Computed values

Compound; Case; Method; Remark; Result
Ru(CH2CHCHCH)(PhEt) adsorbed on Ru(10-15); PhEt: ethylbenzene; r2SCAN+rVV10//rev-vdW-DF2; the same calculation in rev-vdW-DF2 missed its lab check; formation energy referenced to solid Ru and gas-phase CH4 and H2 8.40 eV
monoclinic Ga2O3; C at an interstitial site, spin state with total moment 0 μB for defect charge 0 and 1 μB for defect charge -1, metastable form of the defect at charge 0; HSE06; "a lower electronic state was found; one vibration describes it poorly; such values missed their lab check"; "Huang–Rhys factor S for relaxation in charge state 0 from the geometry of charge state -1 32; 1D effective phonon energy ħΩ, charge 0, 0/-1 CCD 51 meV; 1D effective phonon energy ħΩ, charge -1, 0/-1 CCD 60 meV"
XeF2 adsorbed at the a-Si3N4 surface with 4.3 nm⁻² NH2 and 4.3 nm⁻² NH; coverage 0.86 per nm², reacted: split into Xe (unbound) and 2 × F (on Si), 2 Xe-F bonds opened; RPBE-D3//r2SCAN+rVV10; "not checked against measurements; one small patch, and a learned potential made the glass; the surface is metastable, as it has a lower form; other products may be lower"; adsorption energy with surface reaction, referenced to the gas-phase molecule (exothermic negative) -4.63 eV
reaction SnFBr2(g) + e⁻ → SnFBr⁺(g) + Br(g) + 2e⁻; -; B2GP-PLYP-D3(BJ)//ωB97X-D3(BJ); not checked against measurements; thermochemical threshold at 0 K 11.36 eV
H-terminated Si(111) (one H per surface Si atom); band of the umbrella of CH3 bonded to C (3 modes per cell) at the reacting site after the step Si-H* + Hf(NEtMe)4 → Si-Hf(NEtMe)3* + HNEtMe, supercell cross-section 1.2 nm²; PBEsol; "not checked against measurements; the product may have lower forms"; surface-normal component of the infrared intensity per cell 0.1 km/mol
AlAs; Be replacing Al, defects of charge -1, ignoring scattering from mobile carriers; HSE06 (partly with r2SCAN force constants) + T-matrix and Boltzmann transport; "the same calculation in r2SCAN missed its lab check on dopants that give free carriers; the defect's scattering is probably a little low"; "defect concentration giving ΔκL/κL,0 = −10% at 300 K 2.8e+19 per cm³; defect concentration giving ΔκL/κL,0 = −50% at 300 K 4.8e+20 per cm³"
F-exchanged α-cristobalite SiO2(101) (initially 4.9 single silanols per nm², 3.7 OH per nm² replaced by F); 1.63 nm^2 surface supercell; HSE06//r2SCAN+rVV10; -; ΔE_vac vs. the unmodified surface (referenced to the potential deep in the slab) 0.70 eV
the gas-phase dissociative ionization e⁻ + GaH3(NMe3) → GaH3⁺ (as loosely held pieces) + NMe3 + 2 e⁻; -; B2GP-PLYP-D3(BJ)//ωB97X-D3(BJ); not checked against measurements; thermochemical threshold at 0 K 11.27 eV
pristine iridium (111) substrate; "C atom (in CH3In; bonded to 3 H and In) of reacted InMe3 (split into CH3In (on Ir) and 2 × CH3 (on Ir)), surface coverage 0.98 nm⁻²"; r2SCAN on r2SCAN+rVV10 geometries; "other products may be lower; a charge-transfer final state, so the main line may lie higher"; "Bader charge of C with the core hole (hole charge included) -1.20 e; extra electrons in the adsorbate's Bader volumes with the core hole relative to the ground state (overestimate of charge transfer) 0.84"
molybdenum adatom on a free-standing trigonal-prismatic (2H) WSe2 monolayer; -; r2SCAN+rVV10; "the same atoms are lower as another defect; not checked against measurements"; E_f(q = 0), μ_Mo = μ(bcc Mo) 5.26 eV
gaseous SiOI2; name: diiodooxosilicon; CCSD(T)//ωB97X-D3(BJ); not checked against measurements; "vertical electron affinity 0.77 eV; adiabatic electron affinity (EA_a) 2.15 eV; vertical detachment energy of the anion 2.99 eV"
a Ga vacancy with added 2 H near the interface of amorphous SiO2 on amorphous InGaZnO4 (model 2); 2.4 Å into the amorphous InGaZnO4 from interface 1; HSE06; "one site in one model; the defect moves or rebonds away from this site; this method missed its lab check"; isotropic O-17 hyperfine coupling constant of the atom with the largest spin density, charge state +2 -51.4 MHz
amorphous InGaZnO4 with a low mass density of 4.75 g cm⁻³; O atom (bonded to 3 In at 2.08 to 2.11 Å), sample 6, generated by quenching, no defect introduced; r2SCAN; "such values missed their lab check; a learned potential made the glass"; "NQCC C_Q for ¹⁷O 4.30 MHz; quadrupolar asymmetry 0.18"
surface reaction Al(N(CH3)2)Br(ads) → AlBr(ads) + N(CH3)2(ads) on aluminum-terminated Al3Ta(110); -; RPBE//rev-vdW-DF2; "this method puts whole depositions too far uphill; the surface itself rearranges"; ΔE_rxn (species adsorbed separately) 0.63 eV
interstitial oxygen in amorphous indium gallium zinc oxide (In:Ga:Zn = 10:1:1); site geometry at q = 0: peroxide, O(1)–In 2.18, 2.26 Å, O(2)–In 2.16, 2.22 Å, EF = EC, ½O2 reference; DD-PBE0; "a learned potential made the glass; not checked against measurements, and a related check on crystals missed; one site in one model"; "charged-state formation energy (q = 0) 1.09 eV; charged-state formation energy (q = -2) -0.51 eV"
monoclinic P21/c polymorph of ZrO2 doped with strontium (6.25% of metal sites, each cation plane normal to the polar phase's b axis filled before the adjacent one is started) and compensated by oxygen vacancies (3.12% of oxygen sites); Zr30Sr2O62 supercell, zero stress; r2SCAN+rVV10; -; "CN_eff(Sr) 5.9; mean bond distance of Sr to its bonded neighbours 2.430 Å; CN_eff(Zr) 6.5; mean bond distance of Zr to its bonded neighbours 2.136 Å; CN_eff(O) 3.3; mean bond distance of O to its bonded neighbours 2.141 Å"
rutile TiO2 with 2 Al for Ti and 2 F for O in 8 formula units; lowest arrangement found, stress-free, space group Cm, the ideal rutile cell's axes a ≤ b; LDA; the same calculation in PBEsol on the r2SCAN+rVV10 structure missed its lab check; "electronic dielectric constant along a 5.43; clamped-ion permittivity along the b axis 5.43; high-frequency dielectric constant along c 6.59"
amorphous In-Ga-Zn oxide (In:Ga:Zn = 1:4:1); "O atom (bonded to 2 In and 2 Ga; 2.92 Å from the defect) at interstitial H (charge -1; as a hydroxyl; nearest metals Ga at 2.6 Å, In at 2.7 Å, In at 2.8 Å, In at 2.9 Å and Zn at 2.9 Å)"; r2SCAN; "not checked against measurements; a learned potential made the glass; metals trap two of the electrons, and in HSE06 such forms are almost never as stable as charge +1; includes a lasting rearrangement of the glass; without the cell's charged background, about 0.2 eV higher per unit of positive charge; with the core hole its sign may differ"; "ΔEB(O 1s, initial state) with respect to the pristine-film O average 0.24 eV; initial-state chemical shift of the O 1s XPS binding energy from the same atom's defect-free value -0.33 eV"
clean (110) surface of tungsten; "H2 adsorbed on a full inhibitor layer of acetic acid (bound by AcOH → C2H3O2* + ½ H2; 7.4 per nm²), simulation cell cross-section 1.48 nm²"; transition-state theory on optB88-vdW//r2SCAN+rVV10; r2SCAN+rVV10 missed its lab check on layers' densities and losses; "common logarithm of k_des in s⁻¹ for the molecularly adsorbed species leaving intact at 150 °C 12.5; common logarithm of k_des in s⁻¹ for the molecularly adsorbed species leaving intact at 250 °C 12.4; common logarithm of k_des in s⁻¹ for the molecularly adsorbed species leaving intact at 350 °C 12.3; common logarithm of k_des in s⁻¹ for the molecularly adsorbed species leaving intact at 450 °C 12.3"
amorphous In-Ga-Zn oxide (In:Ga:Zn = 4:2:3); "metal with a share of the trapped electrons at interstitial H (charge -1; with two electrons trapped on metals)"; LAK on r2SCAN geometries; "such values missed their lab check; a learned potential made the glass; most sites may ionize in a larger cell; some sites include a lasting rearrangement of the glass; most sites are probably less stable than at charge +1"; "average magnitude of C_Q(⁶⁷Zn) over 5 such Zn sites 18.8 MHz; ⁶⁷Zn NMR quadrupolar coupling magnitude abs(C_Q), lowest of 5 Zn sites 9.7 MHz; max abs(C_Q) of ⁶⁷Zn over 5 sites where the atom is Zn 28.5 MHz; 1σ dispersion in the magnitude of C_Q (e²qQ/h) for ⁶⁷Zn over 5 zinc sites 7.3 MHz"
AlN(0001) with a mixed 3:1 NH2:NH3 termination, one group on every top Al atom; reaction Mo(MeCp)(CO)2(NO) → Mo(MeCp)(CO)(NO)* + CO (Mo(MeCp)(CO)2(NO) = dicarbonyl(methylcyclopentadienyl)(nitrosyl)molybdenum), cell footprint 1.00 nm², gas pressure set to 10 Pa; transition-state theory on ωB97M-V//r2SCAN+rVV10; "r2SCAN+rVV10 missed its lab check on sticking probabilities; the polar slab has an unscreened field"; "log10 of the net rate per site in s⁻¹ at 150 °C, for this reaction in the absence of competing ones -10.5; log10 of the net rate per site in s⁻¹ at 250 °C, for this reaction in the absence of competing ones -8.7; log10 of the net rate per site in s⁻¹ at 350 °C, for this reaction in the absence of competing ones -7.5; log10 of the net rate per site in s⁻¹ at 450 °C, for this reaction in the absence of competing ones -6.6"
interstitial H in amorphous In-Ga-Zn oxide (In:Ga:Zn = 2:1:1); 171-atom sample no. 3, Fermi level at the conduction band minimum, against ½H2; HSE06; "a learned potential made the glass; not checked against measurements"; "formation energy of the energetically most favourable site, charge +1 -1.36 eV; most-stable-site formation energy (charge -1, only hydridic H counted at -1) 0.82 eV; most-stable-site formation energy (charge -1, OH plus two adjacent trapped electrons) 0.41 eV"
Be-doped tetragonal (P42/nmc) HfO2 with Be on 9.38% of cation sites and compensating vacancies on 4.69% of O sites; unstressed, disorder represented by a single Hf29Be3O61 quasirandom cell; r2SCAN+rVV10; the tetragonal cell is distorted, and is tetragonal only on average; "theoretical density 9.741 g/cm3; effective IR-active phonon frequency 251 cm⁻¹"
NH2- and H-covered GaN(10-10), each outermost Ga bearing one NH2 and each outermost N one H; reaction N-H* + GaMe3 → N-GaMe2* + CH4 (first ligand exchange), periodic surface cell, 0.99 nm²; RPBE//r2SCAN+rVV10; not checked against measurements; "energy of adsorption before reaction, with negative values for bound states 0.15 eV; ΔE_rxn from the separated reactants to the separated products -0.56 eV; energy of reaction from isolated reactants to isolated products, at the best site identified -0.57 eV; energy change from separated reactants to products still adsorbed on the surface -0.43 eV; ΔE_des of the gaseous product -0.13 eV"
zinc-blende Si0.5Ge0.5; complex formed by B replacing Ge and a Si-site vacancy, an ordered alloy, charge -1, spin 1, about C3v symmetry, nucleus: Si with 4 Ge at 2.40 to 2.42 Å, 2.42 Å from the atom with the most spin, mean of 6 alike; r2SCAN on HSE06 geometries; the ground state is unsure; atomic spin population (Voronoi partitioning) 0.059 electrons
junction of (111)-oriented fcc iridium with (0001)-oriented C40-phase VSi2; stacking listed from the bottom, 3:1 coincidence supercell, up to 2% strain, close-packed rows aligned; r2SCAN + Landauer transport; "this method missed its lab check on sharp joins of pure metals; an idealized interface"; "area-normalized resistance 2.30 fΩ m²; average electron reflection coefficient, incident from the bottom Ir 87.0 %; averaged electron reflection probability from the overlying VSi2 side 31.0 %; Landauer conductance divided by cross-sectional area 0.2569 ×10¹⁵ S/m²"
Ni(CO)3* → Ni(CO)2* + CO* on Al/Ni-terminated NiAl(110); -; optB88-vdW//rev-vdW-DF2; the same calculation in rev-vdW-DF2 missed its lab check; forward barrier Ea,fwd, referenced to the adsorbed reactant 0.28 eV
indium zinc oxide (amorphous, 1 In per 3 Zn); "Zn atom (with a share of the trapped electrons; neighbours O at 1.99, 2.04 and 2.05 Å; nearest metal Zn at 2.37 Å; 2.03 Å from the defect) at interstitial H (charge -1; as a hydroxyl; nearest metals Zn at 2.0 Å, Zn at 2.2 Å, Zn at 2.6 Å, In at 2.6 Å and Zn at 2.7 Å)"; LAK ΔSCF on r2SCAN geometries; "not checked against measurements; a learned potential made the glass; it may ionize in a larger cell; metals trap two of the electrons, and in HSE06 such forms are almost never as stable as charge +1; without the cell's charged background, about 0.2 eV higher per unit of positive charge"; ΔBE(Zn 2p) relative to the Zn mean in the defect-free film -0.51 eV
SiPh(OMe)3 adsorbed on amorphous HfO2 with 6.7 OH per nm²; adsorbed as the whole molecule, 0.42 per square nanometre; RPBE-D3//r2SCAN+rVV10; "not checked against measurements; one small patch, and a learned potential made the glass"; E_slab+ads − E_slab − E_ads,free -1.33 eV
gaseous InClBr⁺; singlet, cation of: bromochloroindium; ωB97X-D3(BJ); -; E_ZPE 0.059 eV
polar orthorhombic ZrO2 (space group 29) with a cation-site Ge fraction of 6.25%; (111) thin film under -2% biaxial strain, one quasirandom Zr30Ge2O64 supercell; LDA; not checked against measurements; "unit-cell parameter a 5.191 Å; lattice constant b 4.957 Å; unit-cell parameter c 4.984 Å"
gaseous GaCl3(C2H4); name: trichloro(ethylene)gallium; ωB97M-V//ωB97X-D3(BJ); not checked against measurements; "ionization energy without geometry relaxation 11.19 eV; adiabatic electron affinity (EA_a) 2.02 eV; vertical detachment energy of the anion 3.37 eV"